Computed values

a slab model of the tetragonal Hf₀.₅Zr₀.₅O₂ (100) surface (P42/nmc, free-standing, 8 cation layers) (indices defined for lattice constants 3.6, 3.6, 5.2 Å, hafnium and zirconium occupying alternate planes, double-sided adsorption with 1 H₂O per side in a 37 Å² cell) was studied in r²SCAN on r²SCAN+rVV10 geometries (remark: the same calculation in r2SCAN+rVV10 missed its lab check; it may have no barrier to the lower form; rough, as the bare film leaves this phase; only metastable), where its adsorption energy per H₂O relative to the bare film (negative if favorable) equals -1.447 eV.
Within LAK on r²SCAN geometries, an In atom (neighbours O at 2.04, 2.05, 2.11, 2.20 and 2.36 Å; nearest metal Zn at 3.06 Å; 4.36 Å from the defect) at interstitial H (charge 0; as H on metal; nearest metals Zn at 1.8 Å, In at 2.1 Å, In at 2.7 Å, Ga at 3.2 Å and In at 3.5 Å) in amorphous InGaZnO₄ cooled from the melt at 270 K/ps (remark: a learned potential made the glass; the structure isn't a minimum in HSE06; the isotropic part lacks core polarization; this form is never the stable one in HSE06) is found to have a ¹¹⁵In isotropic hyperfine coupling constant of -41.4 MHz, a principal hyperfine parameter A_ii of ¹¹⁵In (smallest in magnitude) of -39.4 MHz, a principal hyperfine parameter A_ii of ¹¹⁵In (second largest in magnitude) of -42.0 MHz and a ¹¹⁵In A-tensor principal value (largest by absolute value) of -42.9 MHz.
A Ga atom (bonded to 5 O; 3.35 Å from the defect) at an O vacancy holding one H (charge +1; as H on metal; the missing O was bonded to 3 Ga; nearest metals Ga at 1.7 Å, Ga at 2.0 Å, Ga at 2.0 Å, Ga at 2.9 Å and Ga at 3.1 Å) in amorphous Ga₂O₃ was studied in r²SCAN (remark: not checked against measurements; a learned potential made the glass; without the cell's charged background, about 0.2 eV higher per unit of positive charge; with the core hole its sign may differ), where its initial-state ΔBE(Ga 1s) vs. the Ga mean in the defect-free film equals -0.17 eV and its initial-state ΔBE(Ga 1s) vs. the same atom without the defect equals 0.01 eV.
Within HSE06-D3(BJ)//r²SCAN+rVV10, tetrakis(dimethylamido)hafnium adsorbed on a full inhibitor layer of bis(dimethylamino)dimethylsilane (bound by SiMe2(NMe2)2 + H* → SiC4H12N* + C2H7N; 1.8 per nm²) on amorphous Al2O3 with 7.2 OH per nm² (1.11 nm² cell) (remark: not checked against measurements; one patch of a glass that a learned potential made; the slab has a lower form) is found to have an adsorption energy for molecular (undissociated) adsorption, negative if favorable of -0.68 eV.
gaseous MnOCl2 (name: dichlorooxomanganese) was studied in ωB97M-V without VV10//ωB97X-D3(BJ) (remark: not checked against measurements), where its static electronic polarizability (α_xx + α_yy + α_zz)/3 equals 9.49 Å^3.
Within r²SCAN+rVV10, the reaction Si-H + CH3OH → Si-OCH3 + H2 of one molecule with one Si-H bond in amorphous hydrogenated silicon carbonitride (a-SiCN:H) containing 39 at.% hydrogen (Si₃₆N₂₂C₂₈H₅₄ model) (scission of one typical 1.49 Å bond, first shell of attacked Si: 1 H + 2 N + 1 C, of departing H: 1 Si) (remark: the glass is a bond-switching model) is found to have a ZPE correction to the energy of the reactant complex (relative to the isolated molecule and pristine glass) of 0.06 eV, a zero-point vibrational energy (ZPVE) correction to the saddle-point energy relative to the free molecule and the gas-free glass of -0.08 eV and a change in zero-point energy on reaction, from the free gas and the empty glass to the reacted glass and the free by-product of -0.18 eV.
A surface Ta atom (bonded to 5 N, and to N of the adsorbate; 0.4 Å below the adsorbate-free surface's top heavy atom; one of 2 alike) beside intact adsorbed HfCp(NMe2)3 on clean (100) facet of the cubic polymorph of TaN (distorted structure) (surface coverage 0.65 nm⁻²) was studied in r²SCAN+rVV10 (remark: the thin slab distorts; the surface is metastable, as it has a lower form; a bond of the surface opens), where its smallest bonded Ta–N distance equals 2.23 Å, its max. Ta-N bond distance equals 2.48 Å and its d(Ta–N_ads) equals 2.21 Å.
An O atom (bonded to 3 In and 1 Zn at 1.94 to 2.21 Å) in amorphous indium zinc oxide with an atomic In:Zn ratio of 1:1 (no defects, quench #1) was studied in r²SCAN (remark: such values missed their lab check; a learned potential made the glass), where its ¹⁷O quadrupolar coupling constant C_Q equals 1.48 MHz and its electric-field-gradient (EFG) asymmetry η equals 0.83.
Within r²SCAN, substitutional S on the Si sublattice at the (211) twin boundary in C11b MoSi₂ (lowest-energy site, one solute atom per 0.85 nm²) is found to have a nearest Si neighbor distance of the S solute of 2.26 Å, a nearest Mo neighbor distance of the S solute of 2.51 Å, a net Bader charge of the S solute of -1.11 e and a S solute Voronoi volume of 14.1 Å^3.
the gas-phase dissociation ReOCl2 → ReCl2 + O was studied in PBE0-D3(BJ)//ωB97X-D3(BJ) (remark: not checked against measurements), where its bond strength (BDE, 0 K) equals 6.28 eV.
Al substituting for Co at the coincidence interface of Si-terminated CoSi2(111) with N-terminated WC-type TaN(0001) (solute on the most open Co site, one per 0.86 nm², 7:12 cell match, 10.9° rotation, TaN strain -2.2% and -2.2%) was studied in r²SCAN (remark: not checked against measurements; an idealized interface, with no sites tried inside the TaN; a lower structure may exist; the clean interface may be only metastable; the solute relaxes over 1 Å off that site), where its segregation energy E_seg (zero: solute substituting in bulk CoSi₂, negative: bound) equals -0.40 eV.
zinc blende GaN with In on 25% of the cation sites (stress-free, one quasi-random Ga36In12N48 cell) was studied in r²SCAN+rVV10 (remark: not checked against measurements), where its lattice parameter a equals 4.611 Å.
The reaction OH* + Hacac → acac* + H2O (Hacac = acetylacetone (enol)) on TiN(111) covered by a complete O layer continuing the N sublattice, with H on one third of the O atoms (0.93 nm² supercell) was studied in rev-vdW-DF2//r²SCAN+rVV10 (remark: not checked against measurements), where its E(adsorbed products) − E(separated reactants) equals 0.07 eV, its ΔE_rxn (separated reactants → separated products) equals 0.85 eV and its energy of desorption of the volatile product equals 0.77 eV.
The jump of one matrix aluminum atom into an adjacent vacant aluminum site in Al₆Re (space group Cmcm, #63) (2.51 Å hop between equivalent Al(8f) sites, fractional vector (0, -0.26, -0.2)) was studied in LAK + a wind-force scattering model (remark: the same calculation in r2SCAN missed its lab check; the calculated sign isn't robust; its sign is often wrong in transition metals), where its wind effective charge–resistivity product K for current along the hop direction (negative if the atom is pushed with the electrons) equals -8 micro-ohm cm.
boron interstitial in amorphous W₂N (relaxation started from the biggest holes in the network, averaged over sites) was studied in RPBE on r²SCAN geometries (remark: not checked against measurements; a learned potential made the glass; the glass settled further at some sites), where its dissolution energy relative to bulk B equals 0.29 eV.
An O atom (bonded to 4 Zn; 3.64 Å from the defect) at interstitial H (charge -1; as a hydroxyl; nearest metals Zn at 2.4 Å, Zn at 2.5 Å, Zn at 2.5 Å, Zn at 2.5 Å and Zn at 2.6 Å) in amorphous indium zinc oxide with an atomic In:Zn ratio of 1:5 was studied in r²SCAN (remark: not checked against measurements; a learned potential made the glass; it may ionize in a larger cell; metals trap two of the electrons, and in HSE06 such forms are almost never as stable as charge +1; without the cell's charged background, about 0.2 eV higher per unit of positive charge; with the core hole its sign may differ), where its initial-state ΔBE(O 1s) vs. the O mean in the defect-free film equals -0.34 eV and its initial-state ΔBE(O 1s) vs. the same atom without the defect equals -0.19 eV.